Calculated properties

At the r²SCAN level, hexagonal Ru<sub>3</sub>Ta (P6<sub>3</sub>/mmc) (remark: has imaginary modes) shows a frequency of the most unstable phonon mode of -14 1/cm and a maximum phonon frequency of 233 1/cm.